Computed values

Formula  Space group  Method  Result
zirconium antimonide Zr5Sb4  P6_3/mcm  rVV10  calculated energy gap 0.00 eV
zirconium niobium aluminum carbide Zr3NbAl2C2  P3m1  PBEsol+DMFT  largest persistent d-electron local moment in the paramagnet 0.091 Bohr magnetons; largest instantaneous d-shell magnetic moment 1.696 Bohr magnetons; quasi-particle mass in units of the bare band mass 1.028
Ni-Pd-Au-In compound NiPdAu2In  P3m1  DFT (r2SCAN)  average DOS within approximately ±0.4 eV of the Fermi level 0.609 states/eV per atom
In4BAs3Sb2  Cm  DFT (r2SCAN)  distance from antimony to the closest atom in its first coordination shell 2.309 Å; longest Sb–neighbour distance in the first coordination sphere 2.461 Å